Simulation summary

a-InGaZnO4, Ga atom (with a share of the trapped electrons; neighbours O at 1.92, 1.93, 1.95 and 2.02 Å; nearest metal Zn at 3.07 Å; 1.85 Å from the defect) at an O vacancy (charge 0; the missing O was bonded to 3 In and 1 Ga; nearest metals Ga at 1.8 Å, In at 2.0 Å, In at 2.3 Å, In at 2.6 Å and Ga at 3.6 Å) by r2SCAN (remark: a learned potential made the glass; it may ionize in a larger cell) => number of s electrons gained within the atom's sphere on introducing the defect 0.07